{"compound": "Cs₂GeBr₃Cl₂I", "space_group": "Cm, #8", "method": "rSCAN", "remark": "doubtful: it includes the strain energy of another functional's geometry", "Cs₂GeCl₅I–Cs₂GeBr₅I mixing energy (I4mm endmembers as reference) [meV/atom]": 3.125}